Simulation summary

Task: estimate the HSE06 result for α-tin(II) sulfide.
Answer: calculated band gap 0.61 eV
Experimentally, SnS (Pnma) has a band gap of 1.07 eV.

Q: What does PBE give for YCuZnP2 (space group P3m1)?
A: The calculated density is 5.18 g/cm^3, the formation energy with respect to competing phases is -29 meV atom⁻¹, the cohesion energy is 3.96 eV atom⁻¹ and the DOS at E_F is 0.01 per eV per atom.